Simulation summary

| crystal | case | method | remark | position of the 5th of 5 absorption peaks at the O K edge [eV] |
|---|---|---|---|---|
| amorphous InGaZnO$_4$ (a-InGaZnO$_4$) | O atom (neighbours Zn at 1.95 Å (which has 5 O), In at 2.07 Å (5 O), In at 2.08 Å (6 O)), pristine, quenched model 7, 1 eV broadening, energies calibrated against the measured ZnO peak | r2SCAN with a full core hole | such values missed their lab check; a learned potential made the glass | 547.1 |